First-principles data

Compound, Case, Functional, Remark, "Log10 of the rate of crossing the barrier in s⁻¹ (from the gas at 1 Torr, per free site, 300 °C)", "Log10 of the rate of crossing the barrier in s⁻¹ (from the gas at 1 Torr, per free site, 400 °C)"
"hydroxylated α-cristobalite SiO2(101) (single silanols, 4.9 OH/nm²)", "reaction Zn-O-H* + TiCl4 → Zn-O-TiCl3* + HCl (next cycle's ligand exchange; following O-H* + ZnMe2 → O-ZnMe* + CH4 and then O-ZnMe* + H2O → O-Zn(OH)* + CH4; the grafted Zn is bonded to one O and one OH of the surface), 1.63 nm² cell", transition-state theory on RPBE//r2SCAN+rVV10, r2SCAN+rVV10 missed its lab check on barriers; other bonds change too, -4.2, -3.4